Computed values

[r2SCAN+D3(BJ)] monoclinic Bi3SbTe6 [Pm]: volume = 34.5 Å³ per atom